Crystal; System; Method; Remark; N 1s XPS binding energy referred to the vacuum level of the surface before adsorption and calibrated to a single measured peak [eV]
amorphous SiO2 surface with OH at an areal density of 4.1 nm⁻²; "N atom (in C12H33HfN4; bonded to H, 2 C and Hf; donating an H bond to O) of reacted Hf(NEtMe)4 (turned into C12H33HfN4 (with H from the slab, on O)), coverage 0.69 per nm²"; PBEsol ΔSCF on r2SCAN+rVV10 geometries; "its lab check passed, but had no case like this; one small patch, and a learned potential made the glass; the surface is metastable, as it has a lower form; other products may be lower"; 404.71